First-principles data

According to ωB97M-V//ωB97X-D3(BJ), the gas-phase protolysis MoH2Cp2 + (CH3)2NNH2 → MoH(CH3N(CH3)NH)Cp2 + H2 (remark: this method missed its lab check on activation energies) has a H(TS) − H(separated reactants) at 298 K on the singlet (S = 0) surface of 258.0 kJ/mol.
At the DD-PBE0 on HSE06 geometries level, N on O's site next to Na on Zn's site in wurtzite ZnO [P63mc] (charge -1, spin 1/2, about C3v symmetry, nucleus: Na with 3 O at 2.16 to 2.17 Å and 1 N at 2.30 Å, part of the defect, 2.3 Å from the atom with the most spin) (remark: the isotropic part lacks core polarization) shows a ²³Na isotropic hyperfine coupling constant of 38.3 MHz and a ²³Na axial hyperfine parameter b (with A∥ = a + 2b) of 9.04 MHz.
At the rev-vdW-DF2 level, an ordered monolayer of the alcohol C18H38O (R-OH → RO* + ½ H2, R = octadecyl) on clean Rh(111) (coverage 5.36 molecules nm⁻², 1 per surface cell) (remark: this kind of calculation missed its lab check) shows a monolayer thickness d between the uppermost atoms of the uncoated substrate and of the molecules, neglecting H of 24.1 Å.
At the PBEsol + harmonic transition-state theory on rescaled r²SCAN geometries and vibrations level, migration of the iodine interstitial in TiSi$_{2}$ [Cmcm] (I on the Si site with that atom kicked out in the ground state, along the fastest diffusion direction, [001]) (remark: not checked against measurements; the lowest interstitial has a host atom off its site, which may take a high barrier to reach; the small cell strains the interstitial, raising its energy; the small cell strains the saddle, raising its energy; a lower path may have been missed; most of the impurity would be trapped at vacancies, so a measured diffusivity would be lower; reaching this path from the most stable site may cost more) shows a log₁₀ D (D in m²/s) at 100 °C of -38.5, a log₁₀ D (D in m²/s) at 400 °C of -24.4, a log₁₀ D (D in m²/s) at 800 °C of -17.9, an Arrhenius activation energy E$_{a}$ of diffusion at 400 °C of 2.34 eV and a base-10 logarithm of the Arrhenius prefactor for diffusion in m²/s at 400 °C of -6.9.
According to LAK on r²SCAN geometries, an O atom (bonded to 1 Ga and 3 Zn; 3.44 Å from the defect) at an O vacancy (charge +2; the missing O was bonded to 2 Ga and 1 Zn; nearest metals Ga at 1.8 Å, Zn at 1.9 Å, Ga at 2.7 Å, In at 3.1 Å and Zn at 3.1 Å) in amorphous oxide with a metal composition of In:Ga:Zn = 1:3:6 (remark: such values missed their lab check; a learned potential made the glass) has a ¹⁷O quadrupole coupling constant (C_Q) of -2.39 MHz.
At the HSE06 level, a rhenium-for-cadmium substitution (ReCd) in wurtzite CdS shows a zero-phonon transition energy for electron capture by the q = +2 defect of 1.26 eV, a relaxation energy E$_{rel}$ (electron capture, initial charge +2) of 0.29 eV, an average vibrational quantum for electron capture by a centre of charge +2 of 33 meV, a Huang–Rhys factor (lower bound) for electron capture in the +2 charge state of 8.8, a classical activation energy for non-radiative electron capture by a centre of charge +2 of 0.83 eV and a PL peak position for radiative electron capture by the +2 charge state of 0.97 eV.
At the r²SCAN on HSE06 geometries level, a defect pair of a carbon-for-aluminum substitution and a zinc-for-aluminum substitution (CAl–ZnAl) in corundum (Al$_{2}$O$_{3}$) (charge +1, spin 1/2, about C1 symmetry, nucleus: Zn with 5 O at 1.93 to 2.14 Å, part of the defect, 1.94 Å from the atom with the most spin) shows a quadrupole coupling constant of ⁶⁷Zn of 19.9 MHz and a N↑ − N↓ in the atom's Voronoi cell of 0.042 electrons.
According to PBEsol on HSE06 geometries, a regular Si-Si bond with added H (charge -1; 0.3 Å into the amorphous SiO2 from the interface; nearest its centre are Si at 1.4 Å, Si at 1.8 Å and O at 1.9 Å) in a stack of SiO$_{2}$ film on the Si(001) substrate (remark: atoms' shifts narrowly missed their lab check; one small model of the interface; the passivant doesn't stay bonded at the defect) has a Si 2p ΔBE due to the defect (initial state, single atom, r = 3.8 Å from the defect centre) of -0.30 eV, a Si 2p ΔBE due to the defect (initial state, single atom, r = 3.9 Å from the defect centre) of -0.93 eV, a Si 2p ΔBE due to the defect (initial state, single atom, r = 4.0 Å from the defect centre) of -0.60 eV, a Si 2p ΔBE due to the defect (initial state, single atom, r = 4.3 Å from the defect centre) of -0.31 eV, a Si 2p ΔBE due to the defect (initial state, single atom, r = 4.4 Å from the defect centre) of -0.25 eV and an O 1s ΔBE due to the defect (initial state, single atom, r = 4.5 Å from the defect centre) of -0.31 eV.
At the rev-vdW-DF2 level, the band of the symmetric Si-Cl stretch of Cl bonded to Si (mixed with the skeletal bend at Si bonded to two Cl, O and Si; the 3rd highest in wavenumber of 3 such; one mode per cell) at the reacting site before the step O-Si(SiCl3)Cl2* + H2O → O-Si(SiCl3)Cl(OH)* + HCl (earlier: Si2Cl6 binds at O-H and loses Cl as HCl; SiCl3 = trichlorosilyl) on amorphous InGaZnO$_{4}$ surface model (OH coverage = 6.9 nm⁻²) (1.2 nm² supercell) (remark: such values missed their lab check in r2SCAN+rVV10; one small patch, and a learned potential made the glass) shows a harmonic frequency of 354 cm^-1.
According to HSE06-D3(BJ)//r²SCAN+rVV10, the etch step Cl(g) → Cl (on its neighbour Si), with none of the surface's bonds parted (the first reaction of Cl• near the Si-Si back bond of (*Si)2SiF2; once the site has reacted with 1 F2) on F-terminated Si(100)-(2×1), one F per dimer atom (surface unit cell of 1.18 nm²) (remark: this method missed its lab check on barriers; a barrierless path may exist; a lower path may exist; another bond may react more easily; its electronic state is in doubt; semilocal DFT tends to lower or remove radicals' barriers; the etchant has already bound at the start; the path was followed in a higher electronic state; the saddle covers only part of the step; the saddle may be that of another motion) has an E$_{b}$,rev of 0.29 eV.
According to HSE06, Si on As's site in InAl3As4 [P-43m] (an ordered alloy, with the pure elements as reservoirs) (remark: not checked against measurements) has an energy of defect formation with the Fermi level at the gap centre of 1.72 eV, an equilibrium charge state for a mid-gap Fermi level of -1 e and a formation energy in the -1 charge state with the Fermi level at the valence band maximum of 2.79 eV.
According to RPBE on rescaled r²SCAN geometries, one Ar atom captured by the Ta monovacancy in Ta$_{2}$N [P$\bar{3}$1m] (Ar with 4 N and 5 Ta neighbors, including vacancy formation, chemical potentials from gaseous Ar and pure Ta) (remark: not checked against measurements) has a heat of solution without zero-point correction of 8.07 eV and an E$_{sol}$ incl. r2SCAN ZPE of 8.12 eV.